Simulation summary

Within DFT (PBEsol), PtRuNi2Si2Ge2 (Pm) (SL with (m, n) = (1, 1)) is found to have an electronic DOS in a window of about ±0.4 eV centered on the Fermi energy of 0.346 states/eV per atom.
trigonal GaAlSc$_2$N$_4$ (#156) (1 + 1 superlattice) was studied in PET-OMAD-S (machine-learned potential), where its ΔH$_f$ equals -1.3 eV per atom.
monoclinic PdNiBaAs$_2$ (#10) (2 + 2 superlattice) was studied in DFT (PBEsol), where its average distance between Ni and its 4 nearest neighbours equals 2.365 angstrom and its average distance between Pd and its 4 nearest neighbours equals 2.499 angstrom.
Within DFT (PBE), monoclinic FeMnS$_2$O$_8$ (#12) (1 + 1 superlattice) is found to have a magnetic moment of 0.8 μB per atom.